Computed values

[HSE06@PBE] Rb3Cl2I (space group P-6m2): calculated band gap = 4.54 eV
[HSE06@PBE] IrP2 (space group P21/c): calculated band gap = 1.27 eV; vs experiment: optical gap = 1.1 eV (300 K, direct)